{"formula": "HfSSe", "case": "2D form", "xc": "HSE06@PBE", "theoretical energy gap [eV]": 1.53}